Simulation summary

zinc-blende GeSi, Ca substituting for Ge (Ca_Ge) by DFT-HSE06 => maximum stable charge state, q_max 1 e
CdTe, Nb substituting for Cd (Nb_Cd) by DFT-HSE06 (remark: a charge may not be stable) => maximum stable charge state, q_max 2 e